Within r2SCAN+rVV10, ThIr<sub>5</sub> (11-21) [P6/mmm] on Na<sub>2</sub>PtO<sub>2</sub> (011) [Immm] (remark: this method failed a lab check: work of separation) is found to have a work of separation of 1.36 J/m^2. Within r2SCAN+rVV10, KCl (110) (rock salt type) with a Fe (110) overlayer (remark: this method failed a lab check: a work of adhesion's change between two substrates) is found to have a work of separation of 0.600 J/m^2, a metal–substrate work of adhesion W<sub>a</sub> (not exceeding 2σ_metal) of 0.603 J/m^2 and a contact angle θ of 142 °.